Computed values

| Compound | Case | Theory | Remark | Quadrupole coupling C_Q of ⁶⁷Zn [MHz] | Field-gradient asymmetry η |
|---|---|---|---|---|---|
| indium zinc oxide (amorphous, 2 In per 1 Zn) | Zn atom (bonded to 3 O; to 4 O without the defect; 1.82 Å from the defect) at an O vacancy (charge 0; the missing O was bonded to 3 In and 1 Zn; nearest metals In at 1.6 Å, Zn at 1.8 Å, In at 2.0 Å, In at 2.9 Å and In at 3.7 Å) | r²SCAN | such values missed their lab check; a learned potential made the glass; includes a lasting rearrangement of the glass | 30.7 | 0.58 |